## Ti₈W₃N₁₂ in C2/m
r2SCAN meta-GGA results
formation energy: -1.48 eV/atom

## AgB3O5 in P21212
HSE06 hybrid DFT results
formation energy: -2.10 eV/atom

## Fe₂₀Ge₃B₆ in Fm3̄m
r2SCAN meta-GGA results
formation energy: -0.10 eV/atom

## Li2HoYTe4 in P2/m
r²SCAN+rVV10 results
formation energy: -1.49 eV/atom

## YCuI4 in C2/m
r²SCAN+D4 results
formation energy: -1.12 eV/atom

## CuGa₂O₂(AsO₄) in C2/c
HSE06 hybrid DFT results
formation energy: -1.50 eV/atom

## BeV₂O₆ in I4₁/acd
r2SCAN meta-GGA results
formation energy: -2.58 eV/atom

## RbSbTe₂ in I4̄m2
r²SCAN+rVV10 results
formation energy: -0.57 eV/atom